Calculated properties

SrIr2Al5 (space group Immm) by r²SCAN -> states at Fermi level with spin-orbit coupling 0.41 per eV per atom
LaMg4Ge2 (space group P42/mnm) by r²SCAN -> unscreened plasma energy of free electrons 3.93 eV, least unscreened plasma energy over polarisations 3.66 eV, lowest plasmon 13.11 eV, plasmonic quality −ε1/ε2 at 633 nm 0.04, sunlight absorbed by an opaque piece 42 %, daylight through a 10 nm film 23 %
YNbGe (space group P4/nmm) by r²SCAN -> electrons per atom (filled shells, Y 4d) 2.0, band centre from the Fermi level (filled shells, Y 4d) -1.85 eV, electrons per atom (filled shells, Nb 4d) 4.2, band centre from the Fermi level (filled shells, Nb 4d) -1.86 eV, electrons per atom (filled shells, Ge 4s) 1.3, band centre from the Fermi level (filled shells, Ge 4s) -8.73 eV
Sc2P (space group Pnma) by r²SCAN -> magnetisation 0.076 T, spin polarisation at Fermi level 9 %
TaPt5 (space group Cmmm) by r²SCAN -> volume 15.6 Å³ per atom
Cs5PtSb2 (space group R-3m) by r2SCAN+rVV10 -> field gradient Vzz (Sb) -7.65 ×10²¹ V/m², field gradient's asymmetry (Sb) 0.00, quadrupole coupling size (Sb) 100 MHz, highest NQR line (Sb) 30.1 MHz
Sr3Co2RhO9 (space group C2) by r2SCAN+U -> field gradient Vzz (Co) 14.4 ×10²¹ V/m², field gradient's asymmetry (Co) 0.21, quadrupole coupling size (Co) 146 MHz, highest NQR line (Co) 31.1 MHz, field gradient Vzz (Rh) -2.23 ×10²¹ V/m², field gradient's asymmetry (Rh) 0.02
C13H20O6S (space group P-1) by r2SCAN+rVV10 -> mean electron effective mass 27.00 electron masses
RbLiTiCl6 (space group P312) by r²SCAN -> r2SCAN gap without the coupling 2.62 eV
WPt12Al3 (space group P4/mmm) by r²SCAN -> states at the Fermi level 0.49 per eV per atom
AgZn6Al5 (space group C2/m) by r²SCAN -> states at the Fermi level 0.27 per eV per atom
C12H8Cl2N2Pb (space group C2/c) by HSE06 -> theoretical least direct gap 3.21 eV, theoretical band gap with spin-orbit coupling 3.17 eV, theoretical least direct gap with spin-orbit coupling 3.17 eV
Sc3Rh4Ga (space group R-3m) by r²SCAN -> unscreened plasma energy of free electrons 2.23 eV, least unscreened plasma energy over polarisations 2.15 eV, lowest plasmon 12.59 eV, plasmonic quality −ε1/ε2 at 633 nm 0.20, sunlight absorbed by an opaque piece 43 %, daylight through a 10 nm film 38 %
C12H13N3O3 (space group P-1) by r2SCAN+rVV10 -> volume 8.8 Å³ per atom
Pt3Ag7 (space group C2/m) by r²SCAN -> electrons per atom (filled shells, Pt 5d) 9.3, band centre from the Fermi level (filled shells, Pt 5d) -2.18 eV, electrons per atom (filled shells, Ag 4d) 9.8, band centre from the Fermi level (filled shells, Ag 4d) -4.44 eV
Sr2PbSe3 (space group Immm) by r2SCAN shifted to the HSE06 gap + SOC -> theoretical onset above band gap 0.00 eV, onset of direct absorption at 10 per μm 2.20 eV, direct absorption at 589 nm 2.1 per μm, efficiency of an ideal solar cell 0.5 μm thick by direct absorption 20.7 %